Calculated properties

According to BEEF-vdW, a MgHg₂Se₃(100) slab (Imm2) (10.8 Å film) has an E_vac − E_VBM of 5.83 eV. According to SOGGA, a Na₂LiCoH₆(110) slab (Fm3̄m) (7.4 Å film) has an E_vac − E_VBM of 4.28 eV. At the SCAN+rVV10 level, the (100) surface of Cd5S2Se3 (I-4m2) (8.5 Å film) shows an E_vac − E_VBM of 6.01 eV. According to DFT (PBEsol), a Mg₂HgZnS₄(112̄0) slab (P3m1) (6.0 Å film) has an E_vac − E_VBM of 6.00 eV. According to DFT (PBEsol), a RbLiRhF₆(112̄0) slab (P312) (5.3 Å film) has an E_vac − E_VBM of 7.13 eV. According to DFT (r2SCAN), a sheet of InSiTe3 has an E_vac − E_VBM of 5.51 eV. According to DFT (PBEsol), an ordered FrBr₀.₄I₀.₆(110) slab (C2/m) (10.1 Å film) has an E_vac − E_VBM of 5.12 eV. At the SCAN+rVV10 level, a LuTeH(112̄0) slab (P6̄m2) (3.9 Å film) shows an E_vac − E_VBM of 5.88 eV.